Computed values

Cu3InTe4 (P-4m2), (113) surface / r2SCAN+rVV10 / work function 5.0 eV
trigonal MnPtTeO$_6$ (P$\bar{3}$1c, No. 163) / PBEsol+DMFT at 600 K with no U on the anions / photon energy at which an insulator's absorption reaches 5 per μm by DMFT 2.3 eV / absorption coefficient at 633 nm by DMFT 0.7 per μm / reflectance at 633 nm by DMFT 23 % / gap of the paramagnet in DMFT's optics 1.9 eV / solar absorptance of a 200 nm film by DMFT 28.5 %
orthorhombic YInSe$_3$ (Pnma, No. 62) / r2SCAN+rVV10 / volume 24 Å³/atom
monoclinic potassium triniobate (P2$_1$/c, No. 14) / HSE06 (remark: without LO-TO splitting) / top optical phonon 946 cm-1
CdAs2 (I4122) / evGW0 / calculated band gap 1.0 eV; vs expt.: band gap = 1.0 eV (tetragonal)
Ba4Nb3O10 (I4/mmm) / r2SCAN / shear modulus 74 GPa / Young's modulus 190 GPa
tetragonal Hf$_3$GeO$_8$ (I$\bar{4}$2m, No. 121) / HSE06, with r2SCAN's spin-orbit correction / calculated band gap in the photodiode 6.35 eV
(11$\bar{2}$0)-oriented hexagonal EuYSi$_4$N$_7$ surface (P6$_3$mc, No. 186) / r2SCAN / surface energy 1.8 J/m2
orthorhombic Ag$_7$Te$_2$Br$_3$ (Cmc2$_1$, No. 36) / r2SCAN / net moment 0.0 μB/atom
β-tantalum heminitride / Eliashberg theory (on r2SCAN's linear response, with PBEsol's spin-orbit correction) / Sommerfeld coefficient γ in r2SCAN, with any correction for spin-orbit coupling 3.03 mJ/(mol K²) / superconducting temperature by anisotropic Eliashberg theory in r2SCAN, with any correction for spin-orbit coupling 0.5 K / electron-phonon coupling λ 0.419 / superconducting temperature by isotropic Eliashberg theory in r2SCAN, with any correction for spin-orbit coupling 0.5 K / London penetration depth without defects in r2SCAN, with any correction for spin-orbit coupling 61 nm / coherence length without defects in r2SCAN, with any correction for spin-orbit coupling 1055 nm
orthorhombic BaCaDy$_4$O$_8$ (Pmc2$_1$, No. 26) / PBE0 (remark: 4f moments left out) / net moment 0.0 μB/atom
rhombohedral CdAlSbS (R3m, No. 160) / r2SCAN+rVV10 / lattice thermal conductivity in its best direction at 300 K by the Boltzmann equation in r2SCAN 10.48 W/(m K)
orthorhombic Cd$_4$ZnS$_5$ (Cmc2$_1$, No. 36) / r2SCAN / volume 24 Å³/atom
monoclinic bismuth disulfide (C2/m, No. 12) / r2SCAN+rVV10 / lattice thermal conductivity in its best direction at 300 K by the Boltzmann equation in r2SCAN 2.47 W/(m K)
tetragonal TlBi$_2$Te (P4/mmm, No. 123) / r2SCAN+rVV10 / shear modulus 14 GPa / Young's modulus 38 GPa
Zr4Zn2O (P4/mmm), (111) surface / r2SCAN / surface energy 1.8 J/m2
orthorhombic La$_4$GeTe$_3$ (Cmmm, No. 65) / the Boltzmann equation for a metal (on r2SCAN's electron-phonon coupling, with PBEsol's spin-orbit correction) / mean free path of electrons at 300 K in r2SCAN, with any correction for spin-orbit coupling 7.9 nm / phonon-limited resistivity at 300 K in r2SCAN, with any correction for spin-orbit coupling 37.06 μΩ cm / resistivity at 300 K of a square wire 8 nm wide in r2SCAN, with any correction for spin-orbit coupling 58.2 μΩ cm / Drude lifetime of the electrons at 300 K in r2SCAN, with any correction for spin-orbit coupling 14.0 fs / ratio of the highest to the lowest resistivity by direction in r2SCAN, with any correction for spin-orbit coupling 1.06 / phonon-limited resistivity at 300 K along the best direction in r2SCAN, with any correction for spin-orbit coupling 35.97 μΩ cm
cubic Y$_3$Cu$_3$Sb$_4$ (I$\bar{4}$3d, No. 220) / r2SCAN / electronic permittivity by r2SCAN 22.57
(20$\bar{2}$1)-oriented hexagonal Ti$_3$RhC$_2$ surface (P6$_3$/mmc, No. 194) / r2SCAN / surface energy 2.3 J/m2
orthorhombic samarium(III) metaphosphate (C222$_1$, No. 20) / r2SCAN, static, by perturbation theory / largest static d for like polarisations 0.40 pm/V / powder-averaged static d 0.29 pm/V
tetragonal Sc$_3$AuO (I4/mcm, No. 140) / r2SCAN+rVV10 / bulk modulus 125 GPa
orthorhombic LiTlPbO$_4$ (Imma, No. 74), temperature: 300, mass of: Tl, mass: 114.8 / Boltzmann equation in r2SCAN, with Tl's mass set to 114.8 / mean lattice thermal conductivity at 300 K by the Boltzmann equation in r2SCAN, with one element's mass changed 3.36 W/(m K) / lattice thermal conductivity in its best direction at 300 K by the Boltzmann equation in r2SCAN, with one element's mass changed 3.93 W/(m K) / lattice thermal conductivity in its worst direction at 300 K by the Boltzmann equation in r2SCAN, with one element's mass changed 2.98 W/(m K) / ratio of the best direction's lattice thermal conductivity to the worst's at 300 K by the Boltzmann equation in r2SCAN, with one element's mass changed 1.32 / mean lattice thermal conductivity with one isotope of each element at 300 K by the Boltzmann equation in r2SCAN, with one element's mass changed 3.36 W/(m K) / mean width of the phonons, as a share of their frequency, at 300 K by the Boltzmann equation in r2SCAN, with one element's mass changed 7.17 %
monoclinic BaPd$_3$Sb$_2$ (C2/m, No. 12) / r2SCAN+rVV10 / density 8.44 g/cm³ / energy above competing phases 29 meV/atom / cohesive energy 4.27 eV/atom / states at Fermi level 0.46 per eV per atom
(211)-oriented L12 Pt$_3$Al surface / r2SCAN / surface energy 2.0 J/m2
(02$\bar{2}$1)-oriented rhombohedral Sr$_3$Pd$_2$ surface (R$\bar{3}$, No. 148) / r2SCAN+rVV10 / work function 2.5 eV
MnFe2O4 (Imma) / r2SCAN+U with the gap of HSE06, with independent particles / film's extinction coefficient k at 248 nm 1.04 / film's refractive index n at 248 nm 2.45
tetragonal Ag$_2$InGaS$_4$ (I$\bar{4}$, No. 82) / r2SCANh / energy of formation -0.6 eV/atom
hexagonal scandium orthoaluminate (P6$_3$cm, No. 185), temperature: 300 / PBEsol / lattice thermal conductivity in its best direction at 300 K by the Boltzmann equation in PBEsol 17.39 W/(m K) / mean lattice thermal conductivity with one isotope of each element at 300 K by the Boltzmann equation in PBEsol 16.65 W/(m K) / share of the heat-carrying phonons' scattering that is by four-phonon collisions at 300 K by the Boltzmann equation in PBEsol 3.3 % / free path beyond which half of the heat is carried at 300 K by the Boltzmann equation in PBEsol 59.4 nm / lattice thermal conductivity along a at 300 K by the Boltzmann equation in PBEsol 16.04 W/(m K) / lattice thermal conductivity along b at 300 K by the Boltzmann equation in PBEsol 16.04 W/(m K)
orthorhombic Rb$_2$Au$_4$Cd$_5$ (Fmmm, No. 69) / r2SCAN / net moment 0.0 μB/atom
monoclinic rubidium bisulfide (P2$_1$/m, No. 11) / HSE06 / calculated least direct gap 4.32 eV / calculated band gap with spin-orbit coupling 4.30 eV
triclinic BaGa$_2$SiSe$_6$ (P1, No. 1) / r2SCAN+rVV10 / density 4.94 g/cm³ / energy above competing phases -11 meV/atom / cohesive energy 3.99 eV/atom; vs expt.: BaGa2SiSe6 (trigonal, R3): density = 4.984 g/cm³ (calculated from X-ray cell)
LiGeSbTe3 (Imm2) / r2SCAN / energy of formation -0.3 eV/atom